DFT results

compound	space group	method	bulk modulus B0 [GPa]
IrRhY2Ge2	#26	r2SCAN	136
MgZn2-type Re2Sm	-	r2SCAN	203
Sn4Au4Zr2Hf	#121	r2SCAN	104
C18H16CuNa2O16	#2	r2SCAN+rVV10	29
NiCoZr4As2	#6	r2SCAN	145
SrMg3TiN4	Cm	r2SCAN	114
LiNaGe4O9	#29	r2SCAN	98
BiGeSbO6	#163	r2SCAN	159